Simulation summary

formula	symmetry	theory	result
monoclinic ordered TaPtS₂.₅Se₁.₅	Pm	PBE+D3(BJ)	cell volume per atom 20.5 Å3/atom
WCo3	Pm-3m	DFT-LDA	magnetic moment 0.00 μ_B/atom